According to PBEsol ΔSCF on r2SCAN+rVV10 geometries, an O atom (bonded to C, and to Hf of the surface; one of 2 alike) of intact adsorbed Mo(CO)6 on monoclinic HfO2(001) after fluorination, with 7.6 F atoms/nm² in bridge sites (0.95 nm⁻² coverage) (remark: not checked against measurements; one of several forms of this termination; the surface is metastable, as it has a lower form) has a shift in O 1s binding energy from O bonded to C in gaseous hexacarbonylmolybdenum of 0.04 eV.

At the PBEsol ΔSCF on HSE06 geometries level, an O atom (bonded to 2 Si at 1.62 to 1.64 Å with an angle of 144°; 4.1 Å from the defect's centre; 0.6 Å into the amorphous SiO2 from the interface) at a Si vacancy with added H (charge 0; spin moment 1 μB; 3.0 Å into the Si from the interface) in a stack of atomistic model 3 of SiO2 on the (001) surface of silicon (remark: atoms' shifts narrowly missed their lab check; one small model of the interface; the mean of any spin-split line; atoms move off their sites) shows an O 1s core-level shift (CLS) referenced to the same atom in the defect-free cell of 0.02 eV.

At the r2SCAN ΔSCF on r2SCAN+rVV10 geometries level, a surface O atom (bonded to H and La, and to Ta of the adsorbate; donating an H bond to O; 0.3 Å above the adsorbate-free surface's top heavy atom) beside the adsorbed product of the step O-Ta(NMe2)4* + H2O → O-Ta(NMe2)3(OH)* + HNMe2 (earlier: Ta(NMe2)5 binds at O-H and loses NMe2 as HNMe2) on hydroxylated (0001) surface of hexagonal La2O3 with 10.0 OH groups per nm² (0.83 nm⁻² coverage) (remark: its lab check passed, but had no case like this; one of several forms of this termination; the surface is metastable, as it has a lower form; the substrate's O line converged slowly; the product may have lower forms; a little less sure, as it converged slowly) shows an O 1s core-level shift with respect to the substrate line of 2.23 eV and a relaxation contribution to the O 1s chemical shift with respect to the substrate peak of 1.13 eV.

According to PBEsol ΔSCF on HSE06 geometries, an O atom (bonded to 1 Zn at 1.95 Å and 2 In at 2.05 to 2.19 Å; 2.8 Å from the defect's centre; 6.5 Å into the amorphous In3GaZn2O8 from the other interface) at Al on In's site with added H (charge +1; 6.9 Å into the amorphous In3GaZn2O8 from the interface) in a stack of amorphous Al2O3/amorphous In3GaZn2O8 heterostructure (remark: atoms' shifts narrowly missed their lab check; one small model of the interface) has a ΔBE(O 1s) vs. the interior mean of defect-free amorphous In3GaZn2O8 of 0.16 eV, a ΔE_init(O 1s) relative to the mean binding energy inside defect-free a-In3GaZn2O8 of 0.16 eV and an O 1s CLS, screening part (ref. mean line inside defect-free a-In3GaZn2O8) of 0.00 eV.

According to HSE06 ΔSCF on r2SCAN geometries, a defect pair of an O-site vacancy and F on the O site in HfSiO4 (No. 141) (charge +3, atom: O with 2 Si at 1.70 to 1.72 Å and 2 Hf at 2.35 to 2.52 Å, 1.7 Å from the defect) (remark: such values missed their lab check) has a ΔBE(O 1s) vs. defect-free bulk of 3.00 eV.

According to LAK ΔSCF on r2SCAN geometries, an O atom (neighbours Ga at 1.86 Å (which has 4 O), Zn at 1.92 Å (4 O), In at 2.15 Å (5 O); 2.91 Å from the defect) at an O vacancy (charge 0; the missing O was bonded to 3 In; nearest metals In at 1.7 Å, In at 2.0 Å, In at 2.3 Å, Ga at 3.0 Å and Ga at 3.5 Å) in non-crystalline In–Ga–Zn oxide with [In]:[Ga]:[Zn] = 3:2:1 (remark: not checked against measurements; a learned potential made the glass) has an O 1s core-level binding energy shift relative to the O average in the defect-free film of 0.03 eV.